At the DFT-r2SCAN level, Pca2₁ Hf0.25Zr0.75O2 with 3.12% Si on the cation sites (cell and ions relaxed to zero stress, single Zr24Hf7SiO64 SQS cell, single-domain state, 1 along the long axis, 3 along P measured from the fluorite phase) (remark: not checked against measurements) shows a piezoelectric constant d33 of -2.3 pm/V, a piezoelectric constant d31 of -5.7 pm/V, a piezoelectric constant d32 of -2.4 pm/V, a piezoelectric constant d15 of -7.1 pm/V, a piezoelectric constant d24 of 11.3 pm/V and a piezoelectric constant d33,f of a clamped film (along c) of -4.36 pm/V. At the r2SCAN molecular dynamics level, one impact of a neutral 4 eV Xe atom on clean (111) surface of platinum (angle to normal: 45°, impact parameters: 0.89 Å and 1.11 Å (two top-layer Pt atoms), slab temperature: 0 K) (remark: one trajectory, not a mean) shows a greatest depth of the Xe (below the host's highest atom, negative above it) of -2.05 Å, a closest approach of the projectile to any Pt atom of 2.25 Å and a greatest recoil energy of any of the slab's Pt atoms of 0.95 eV. At the r2SCAN with HSE06 band edges level, the Pt_{B} defect in zinc-blende boron monoarsenide shows a highest stable charge of 1 e and a lowest stable charge of -1 e. At the RPBE on rescaled r2SCAN geometries level, F at a vacancy trap on the Mo sublattice of moly disilicide (MoSi2) in No. 139 (remark: not checked against measurements) shows a log10 of the vacancies per host atom needed to trap half of the F (100 °C) of -56.1, a log10 of the vacancies per host atom needed to trap half of the F (400 °C) of -31.1 and a log10 of the vacancies per host atom needed to trap half of the F (800 °C) of -19.6. According to rev-vdW-DF2 with HSE06 band edges, Te on Se's site in Ge4Se3S in P-1 (an ordered alloy, on the 2i site with 3 Ge neighbours at a mean 2.56 Å, with the pure elements as reservoirs) (remark: not checked against measurements) has a formation energy with Fermi level in mid gap of 0.53 eV and a most stable charge with Fermi level in mid gap of 0.00 e. At the RPBE//rev-vdW-DF2 level, Co(CO)3(NO) on Al/Co-terminated CoAl(110) in the presence of preadsorbed CH3 (4.4 × 10¹⁴ cm⁻²) (0.91 nm² of surface per periodic cell) (remark: the same calculation in rev-vdW-DF2 missed its lab check on clean surfaces; the layer rearranges into a higher form than its reference, and a lower one may exist) shows an adsorption energy (negative if bound) of -0.42 eV. At the PBEsol on HSE06 geometries level, the Cr_{Sn} defect in rutile stannic oxide in No. 136 (charge 0, spin 1, about D2h symmetry, nucleus: Cr with 6 O at 1.93 to 1.96 Å, part of the defect and with the most spin) (remark: transition-metal guests' couplings missed their lab check; the orbital term is left out, and may be large) shows an isotropic ⁵³Cr hyperfine coupling a of 27.0 MHz and an axial ⁵³Cr hyperfine coupling b (A∥ = a + 2b) of -8.92 MHz. According to DFT-HSE06, Mg_{In}-N_{O} in bixbyite indium sesquioxide (charge +1, spin 1/2, on the In site with 6 O at a mean 2.19 Å, about C1 symmetry, nucleus: In with 5 O at 2.16 to 2.20 Å and 1 N at 2.27 Å, 2.27 Å from the atom with the most spin) has a quadrupole coupling eQVzz/h of ¹¹⁵In of 127 MHz, a field-gradient asymmetry η of 0.57, a net spin on the atom (in its Voronoi cell) of -0.002 electrons, a net s spin on the atom (in its PAW sphere) of -0.004 electrons, a net p spin on the atom (in its PAW sphere) of -0.002 electrons and a net d spin on the atom (in its PAW sphere) of 0.003 electrons. According to r2SCAN with a full core hole, the mean spectrum of 8 random O atoms in amorphous indium gallium oxide with an atomic In:Ga ratio of 1:1 (undefected host, quenched structure no. 6, broadening width 1 eV, energies corrected to reproduce the experimental peak in ZnO) (remark: such values missed their lab check; a learned potential made the glass) has an onset of the O K-edge absorption (where the cross-section reaches 0.25 Mb) of 531.98 eV, a centroid of the O K-edge absorption (over 528 to 548 eV) of 538.42 eV, a peak energy of the O K-edge absorption (1st of 2 peaks) of 534.1 eV and a peak energy of the O K-edge absorption (2nd of 2 peaks) of 536.6 eV. At the DFT (LDA) level, La/V co-doped tetragonal HfO2 (P42/nmc) with 9.38% La and 9.38% V on the cation sites (zero external stress, random alloy modelled by one Hf26La3V3O64 SQS) (remark: the same calculation in r2SCAN+rVV10 missed its lab check; the polar phase is strongly distorted; the tetragonal cell is distorted, and is tetragonal only on average) shows an energy relative to the polar Pca21 phase of -30.5 meV per formula unit. At the r2SCAN+rVV10 level, the band of the Si-O stretch of OH bonded to Si (mixed with the bend of OH bonded to Si; motion of the slab's own bonds; the lower in wavenumber of 2 such; 2 modes per cell) at the reacting site before the step B-O-H* + HfCl4 → B-O-HfCl3* + HCl (earlier: BCl3 binds at O-H and loses Cl as HCl, then H2O replaces the grafted group's Cl with OH, releasing HCl (twice)) on α-cristobalite SiO2(101) surface with 4.9 single silanol groups per nm² (cell covering 1.6 square nanometres) (remark: not checked against measurements) shows an infrared intensity (per cell, field normal to the surface) of 130 km/mol. According to LAK with a full core hole on r2SCAN geometries, an O atom (neighbours Zn at 2.10 Å (which has 4 O), In at 2.13 Å (5 O), In at 2.15 Å (6 O), In at 2.21 Å (6 O)) in amorphous indium zinc oxide with an atomic In:Zn ratio of 2:1 (undefected host, quenched structure no. 2, broadening width 1 eV, energies corrected to reproduce the experimental peak in ZnO) (remark: not checked against measurements; a learned potential made the glass) has a peak cross-section of the O K-edge absorption (1st of 4 peaks) of 0.94 Mb, a peak cross-section of the O K-edge absorption (2nd of 4 peaks) of 0.62 Mb, a peak cross-section of the O K-edge absorption (3rd of 4 peaks) of 0.70 Mb and a peak cross-section of the O K-edge absorption (4th of 4 peaks) of 0.33 Mb. At the optB88-vdW//rev-vdW-DF2 level, the surface step CH3OH* + F* → CH3O* + HF* on an Rh(111) slab carrying 9.9 preadsorbed F atoms per nm² (1.01 nm² of surface per periodic cell) (remark: not checked against measurements; an adsorbed state may be short-lived) shows a reaction energy (each species adsorbed separately) of -0.48 eV. At the G0W0@ωB97X-D3(BJ)//ωB97X-D3(BJ) level, gaseous Fe(acac)2 (name: bis(acetylacetonato)iron) (remark: not checked against measurements) shows a binding energy of occupied level 19 (counted from the highest, with levels of like energy grouped) of 13.7 eV, a binding energy of occupied level 20 (counted from the highest, with levels of like energy grouped) of 13.9 eV, a binding energy of occupied level 21 (counted from the highest, with levels of like energy grouped) of 14.1 eV, a binding energy of occupied level 22 (counted from the highest, with levels of like energy grouped) of 14.1 eV, a binding energy of occupied level 23 (counted from the highest, with levels of like energy grouped) of 14.2 eV and a binding energy of occupied level 24 (counted from the highest, with levels of like energy grouped) of 14.3 eV. According to ωB97X-D3(BJ), the initial complex formed between WO2(OH)Cl and H2O in the gas phase before protolytic cleavage to WO2(OH)2 and HCl (spin multiplicity 1) has an entropy at 298 K and 1 bar relative to the separated reactants of -145.4 J/(mol K) and a total Hirshfeld charge on the first reactant's atoms of -0.20 e. At the TASK level, Ga on Si's site near the interface of amorphous SiO2 on amorphous InGaZnO4 (1.8 Å into the amorphous SiO2 from interface 2, at a site bonded to 4 O) (remark: one site in one model; one charge is only metastable; not converged with the cell's size; the same calculation in HSE06 missed its lab check) shows a transition level above valence band of amorphous InGaZnO4 (0/-1) of -0.30 eV. At the rev-vdW-DF2 with HSE06 band edges level, Er on Cd's site in wurtzite CdS in P63mc (with the pure elements as reservoirs) (remark: the guest's 4f shell is frozen; not checked against measurements) shows a formation energy with Fermi level in mid gap of -3.03 eV and a most stable charge with Fermi level in mid gap of 1 e. According to LAK on r2SCAN geometries, an O atom (bonded to 3 Ga at 1.83 to 1.90 Å) in amorphous form of Ga2O3 (defect-free, melt-quenched sample 7) (remark: such values missed their lab check; a learned potential made the glass) has a quadrupole coupling C_Q of ¹⁷O of 4.12 MHz. At the transition-state theory on PBEsol with r2SCAN+rVV10's prefactor level, a single Pt atom adsorbed at an A-type, square-microfaceted step of Os(0001) (remark: the same calculation in r2SCAN+rVV10 missed its lab check on barriers) shows a rate per path of hopping along the step's foot (25 °C) of 3.1e-05 s⁻¹, a rate per path of hopping along the step's foot (100 °C) of 0.088 s⁻¹, a rate per path of hopping along the step's foot (250 °C) of 750 s⁻¹ and a rate per path of hopping along the step's foot (400 °C) of 110000 s⁻¹. At the PBEsol on HSE06 geometries level, W on In's site next to interstitial F in InGaZnO4 in P2/m (Ga and Zn ordered in rows, charge +1, spin 1/2, on the In site with 6 O at a mean 2.19 Å, about Cs symmetry, nucleus: In with 6 O at 2.14 to 2.24 Å, 3.31 Å from the atom with the most spin, mean of 2 alike) (remark: sensitive to the k-mesh) shows a quadrupole coupling eQVzz/h of ¹¹⁵In of 186 MHz and a net spin on the atom (in its Voronoi cell) of 0.034 electrons. At the PBEsol on r2SCAN geometries level, cadmium diffusion by exchange with a vacancy in pentatitanium trisilicide (Ti5Si3) in No. 193 (Ti-site substitutional–vacancy pair, vacancy also on the Ti site) (remark: not checked against measurements; an upper bound; activation energies built on it missed their lab check) shows a migration barrier (along [001]) of 2.75 eV, a upper bound on the migration barrier (in all three dimensions) of 3.54 eV and a top of the highest hop in which the guest moves (above the lowest guest-vacancy pair) of 1.21 eV. At the HSE06-D3(BJ)//r2SCAN+rVV10 level, the reaction NH3(g) → NH2* + H* (dissociative adsorption; NH2 goes to the Ge atom and H to the Sn atom) at the two atoms of one dimer (bare Ge and bare Sn) on otherwise H-terminated Ge(001)-(2×1) (cell cross-section 2.56 nm² parallel to the surface) (remark: not checked against measurements) shows an adsorption energy before reaction (negative if bound) of -1.13 eV and a reaction energy (from the separated reactants to the product) of -0.70 eV. According to r2SCAN on HSE06 geometries, Zn_{Al}-Zr_{Al} in aluminium nitride (AlN) (charge +1, spin 1/2, about Cs symmetry, nucleus: N with 4 Al at 1.89 Å, 2.92 Å from the atom with the most spin, mean of 2 alike) has a quadrupole coupling eQVzz/h of ¹⁴N of 0.29 MHz and a net spin on the atom (in its Voronoi cell) of 0.049 electrons. At the rev-vdW-DF2//r2SCAN+rVV10 level, the ligand transfer Cl* + Sn(acac)2 → acac* + SnCl(acac), which hands acac to a top Zn atom (originally bonded to 4 Cl) on (100)-oriented δ-ZnCl2 surface (simulation cell with a 1.82 nm² cross-section parallel to the surface) (remark: r2SCAN+rVV10 missed its lab check on barriers; a lower path may exist; includes a rearrangement after desorption; no saddle was found) shows an overall barrier (largest rise from any state to a later one, desorption included) of 1.05 eV. According to transition-state theory on r2SCAN+rVV10, one HCl molecule in hydrogenated amorphous silicon carbonitride (SiCN:H) with 21% H (modelled as Si46N32C26H28) (at one cell's bottleneck, in a ring of 10 Si, 6 C and 4 N atoms, centred 1.77 Å from the nearest atom of the undisturbed glass, closest contact H to H 1.42 Å) (remark: not checked against measurements; the glass is a bond-switching model; for the intact gas, which may also react with the glass; uncertain by an order of magnitude or more; a real film may be far more permeable) has a log10 of the permeability in mol/(m s Pa) (that cell's, dilute gas, 200 °C) of -24.6 and a log10 of the permeability in mol/(m s Pa) (that cell's, dilute gas, 400 °C) of -21.7. According to PBEsol on HSE06 geometries, Sr on Zr's site in monoclinic ZrO2 in P21/c (charge -1, spin 1/2, about C1 symmetry, nucleus: Zr with 7 O at 2.05 to 2.25 Å, 3.14 Å from the atom with the most spin) (remark: this charge is never the stable one; the isotropic part lacks core polarization) has an axial ⁹¹Zr hyperfine coupling b (A∥ = a + 2b) of 0.12 MHz. According to DFT-HSE06, Cl_{C}-Ti_{Si} in 4H-carborundum (4H polytype, charge +2, spin 1/2, on the quasi-cubic site of C and the quasi-cubic site of Si, about Cs symmetry, nucleus: C with 3 Si at 1.83 to 1.88 Å and 1 Ti at 1.96 Å, 1.96 Å from the atom with the most spin) has an isotropic ¹³C hyperfine coupling a of -9.13 MHz, an axial ¹³C hyperfine coupling b (A∥ = a + 2b) of 0.79 MHz, a net spin on the atom (in its Voronoi cell) of -0.012 electrons, a net s spin on the atom (in its PAW sphere) of -0.002 electrons and a net p spin on the atom (in its PAW sphere) of -0.015 electrons. At the DFT-r2SCAN level, a V_O–H complex near the a-SiO2/β-Ga2O3(-201) interface (depth 1.0 Å in β-Ga2O3 (from interface 1)) (remark: one site in one model; one charge is only metastable; the passivant doesn't stay bonded at the defect; its depth differs with its charge; the same calculation in HSE06 missed its lab check) shows a transition level above valence band of β-Ga2O3 (+1/0) of 3.98 eV and a transition level above valence band of β-Ga2O3 (+1/-1) of 3.72 eV. At the r2SCAN with HSE06 band edges level, the Pb_{Ca} defect in cubic calcium difluoride (remark: spin-orbit coupling matters here, and is left out; the host's gap may be too narrow) shows a transition level above valence band (0/-2) of 8.41 eV and a transition level below conduction band (0/-2) of 1.04 eV. At the HISS level, Ru on Ti's site in tetragonal SrTiO3 in I4/mcm (net spin 2 μB at charge 0 and 1 μB at charge -1) (remark: depends on the cell's size; may include a distortion of the host itself; such values missed their lab check) shows a relaxation energy (charge 0, from the geometry of charge -1) of 0.95 eV, a Huang Rhys factor (charge 0, from the geometry of charge -1) of 22, an effective phonon energy (charge 0, along the 0/-1 configuration coordinate) of 35 meV, a relaxation energy (charge -1, from the geometry of charge 0) of 0.95 eV, a Huang Rhys factor (charge -1, from the geometry of charge 0) of 21 and an effective phonon energy (charge -1, along the 0/-1 configuration coordinate) of 36 meV. According to HSE06 on r2SCAN geometries, a Ga atom (with a share of the trapped electrons; neighbours O at 1.91, 1.93 and 1.98 Å; nearest metal Zn at 2.42 Å; 1.71 Å from the defect) at an O vacancy with one H 2.0 Å away (charge -1; as H on metal; the missing O was bonded to 1 In, 1 Ga and 1 Zn; the metals nearest to the vacant site are Zn at 1.6 Å, Ga at 1.7 Å, In at 2.3 Å, Zn at 3.4 Å and In at 3.4 Å) in amorphous 5:1:6 indium-gallium-zinc oxide (remark: such values missed their lab check; a learned potential made the glass; it may ionize in a larger cell; metals trap two of the electrons, and in HSE06 such forms are almost never as stable as charge +1) has a quadrupole coupling C_Q of ⁷¹Ga of -24.0 MHz and a field-gradient asymmetry η of 0.74. At the RPBE level, a single Pt atom adsorbed on Ir(100) (remark: the same calculation in r2SCAN+rVV10 missed its lab check on barriers) shows a hopping diffusion barrier in the easiest direction of 0.895 eV and a barrier for exchange with a surface atom of 1.006 eV.